First-principles data

BEEF-vdW predicts that HfFe2Al (P4/mmm, No. 123) has a bulk modulus of 164 GPa.
DFT-r2SCAN gives NpAsTe (P4/nmm, No. 129) a volume of 26 Å³ per atom.
DFT-HSE06 gives an As-on-Bi substitution (As_Bi) in Mg2InBi (P4/mmm, No. 123) (1 out of 8) a substitution energy of -0.2 eV.
DFT-r2SCAN predicts that CaBiO3 (P21/c) has a formation energy of -2.0 eV per atom.
DFT-PBEsol gives a Ga-on-Zr substitution (Ga_Zr) in Zr3O (R-3c, No. 167) (1 out of 24) a substitution energy of 0.7 eV.
DFT-HSE06 gives In2PSb (P-1, No. 2) a density of states within about 0.4 eV of the Fermi level of 0.259 states/eV per atom.
DFT-HSE06 gives Ga4Sb3As (Amm2, No. 38) a calculated band gap of 0.4 eV. As measured, GaAs0.25Sb0.75 (alloy, F-43m) has a band gap of 0.68 eV (polycrystal, 300 K, optical).
BEEF-vdW predicts that the MgSc4PtCu2(10-10) surface (R-3m, No. 166) (t_film = 6.7 Å) (remark: doubtful: it includes the strain energy of another functional's geometry) has a surface energy of 1.3 J/m².
DFT-HSE06 gives Cu4In3Bi (Pmm2, No. 25) a calculated band gap of 0.0 eV.
PET-OMat-S (machine-learned potential) predicts that Sc3Mn2IrSnGe2 (Amm2, No. 38) has a volume of 18 Å³ per atom.
DFT-r2SCAN gives TiNb2Mn3 (P4/mmm) (remark: doubtful) a net magnetic moment of 0.1 μB per atom.
PET-OMat-S (machine-learned potential) predicts that CsMoTeO6 (P312, No. 149) has a lowest optical phonon at the zone centre (negative if imaginary) of 51.03 cm⁻¹.
AM05 predicts that Sc3CoCu2 (Cmmm, No. 65) has a density of states within about 0.4 eV of the Fermi level of 0.716 states/eV per atom, a spin polarisation near the Fermi level of 0.08 % and a largest spin moment on one atom of 0.236 μB.
mBEEF predicts that SnSiTe3 (P-1, No. 2) has a calculated widest gap near the Fermi level of 0.245 eV and a calculated gap between filled and empty levels of 0.245 eV.
rVV10 gives an atomically thin sheet of Hf2Zr2S5Te3 (Pm, No. 6) (layer number N = 1) a density of states within about 0.2 eV of the Fermi level of 0.107 states/eV per atom.
DFT-r2SCAN gives neutral antisite Ge on the Si sublattice (Ge_Si) (site 2 of 2) in SnSiGe2 (Pmc21, No. 26) (32-atom host supercell, chemical potentials taken from the elemental phases) a formation energy of -0.1 eV.
DFT-HSE06 gives alpha-As2Te3 (C2/m) a calculated widest gap near the Fermi level of 0.771 eV and a calculated gap between filled and empty levels of 0.771 eV. Experiment gives As2Te3 (C2/m) a band gap of 1.0 eV (monoclinic, 0 K).
MACE-MPA-0 (machine-learned potential) gives a Ni-on-Pt substitution (Ni_Pt) in TiTaPtAl3 (Amm2, No. 38) (1 out of 6) a substitution energy of 1.1 eV.
SevenNet-l3i5 (machine-learned potential) predicts that Mo2Co3RhCu2 (C222, No. 21) has a transverse speed of sound in a polycrystal of 2.460 km/s and an elastic Debye temperature of 356.2 K.
HISS gives neutral antisite Al on the As sublattice (Al_As) in Ga4AlP4As (I-4m2, No. 119) (supercell of 50 atoms) a calculated widest gap near the Fermi level of 0.915 eV, a calculated gap between filled and empty levels of 0.759 eV, a net spin moment of the cell of 2 μB and a largest spin moment on one atom of 0.297 μB.
DFT-PBEsol predicts that Ba7SrIr2S12 (R32, No. 155) has an energy of mixing from Ba4IrS6 and Sr4IrS6 in the R-3c structure of -11.69 meV/atom.
DD-r²SCANH predicts that BaGa2O4 (Cc, No. 9) has a calculated widest gap near the Fermi level of 6.320 eV and a calculated gap between filled and empty levels of 6.320 eV.
DFT-HSE06 predicts that the TaFeB4(11-20) surface (P6/mmm, No. 191) (t_film = 4.6 Å) (remark: doubtful: it includes the strain energy of another functional's geometry) has a surface energy of 2.4 J/m².
DFT-r2SCAN gives the (110) surface of Ti3Cu (P4/mmm) (8.1 Å film) a work function of 4.0 eV.
PBEsol+D3 predicts that AgGaS2 (Fdd2, No. 43) has a calculated band gap of 1.2 eV. Experiment gives AgGaS2 (I-42d) a band gap of 2.6 eV.
r²SCAN+SOC gives Pd substituting for Pt in TiPtCu4 (F-43m) (12.5% Pd) a density of states within about 0.4 eV of the Fermi level of 0.476 states/eV per atom.
r²SCAN+SOC predicts that the Mg3La3Pd2In(10-10) surface (P-62m, No. 189) (t_film = 6.5 Å) has a work function of 2.7 eV.
DFT-r2SCAN predicts that wurtz-stannite Ag2CdSnS4 has a mean electron effective mass of 0.13 electron masses.
r²SCAN+rVV10 gives a neutral Pd-on-Ge antisite (site 1 of 3) in La2Pd3TiGe4 (P-4m2) (30-atom cell) a density of states within about 0.4 eV of the Fermi level of 0.493 states/eV per atom.
DFT (LDA) gives an Au-on-Ni substitution (Au_Ni) in TiNiAl2 (P3m1, No. 156) (1 out of 9) a density of states within about 0.4 eV of the Fermi level of 0.701 states/eV per atom.
rev-vdW-DF2 predicts that Si substituting for Bi (site 2 of 3) in nevskite (BiSe) (P-3m1) (5.56% Si) (remark: doubtful) has a net spin moment of the cell of 0.497 μB and a largest spin moment on one atom of 0.031 μB.
r²SCAN+rVV10 predicts that a Cd-on-Pd substitution (Cd_Pd) (site 3 of 4) in Pd20Te7 (R-3, No. 148) (1 out of 20) has a substitution energy of 0.1 eV.